{"formula": "α-quartz SiO2", "sg": "P3221", "xc": "GLLB-SC", "average electron effective mass [mₑ]": 0.54, "experiment": "SiO2 (amorphous): electron mass 0.5 m_e (film, tunnelling effective mass, thermally grown thin oxide, Fowler-Nordheim tunnelling)"}
{"formula": "SnGe2O6", "sg": "C222", "xc": "SevenNet-0 (machine-learned potential)", "remark": "without LO-TO splitting", "maximum zone-center phonon frequency (no LO-TO splitting) [cm^-1]": 964}
{"formula": "Hf4WC5", "sg": "R-3m", "xc": "PBEsol", "volume per atom [Å3/atom]": 11.7}
{"formula": "MnS", "sg": "R-3m", "case": "+0.8% uniaxial strain along [0001]", "xc": "PBE", "computed band gap [eV]": 0.69}